Compound; Symmetry; System; Functional; Result
triclinic MnKS₂; No. 2; -; r²SCAN; magnetization M 0.00 μB/atom
monoclinic Nb₃O₁₂P₂F; No. 14; point defect Hᵢ; the study of a defect in HSE06 (in r²SCAN+rVV10's lattice); "HSE06 donor level of H_i below the conduction band minimum 0.01 eV; deepest defect level from the nearest band edge (HSE06) 0.01 eV; HSE06 ΔE_form(H_i, q = +1) at the top of the valence band with the chemical potential taken from H₂ gas -3.02 eV"
tetragonal Cu₂Bi₄O₄Te₃; No. 139; -; HSE; formation energy -0.67 eV atom⁻¹
TaMoTe4; Pmn21; -; r²SCAN+D4; "average surface energy of the equilibrium crystal shape 0.38 J m⁻²; largest {hkl} Wulff area fraction 57 %; flatness of the minimum-surface-energy crystal shape 2.88; elongation ratio of the Wulff shape 1.03; sphericity Ψ of the equilibrium particle shape 0.76; 5 nm particle formation energy -0.267 eV atom⁻¹"
orthorhombic Cd₃HgLi₈S₈; No. 35; -; r²SCAN+rVV10; "shear modulus 23 GPa; tensile modulus 60 GPa"
tetragonal Ga₃In₅N₈; No. 81; -; r²SCAN; bulk modulus K 159 GPa
Ti4RuO10; P42/mnm; -; r²SCAN; "maximum magnetic moment on an individual atom 1.11 μB; saturation magnetization 0.00 T; magnetic energy difference ΔE = E_other − E_FM (lowest-energy other order) -9 meV per magnetic atom"
NiBeZn; I4mm; -; r²SCAN; bulk modulus K 151 GPa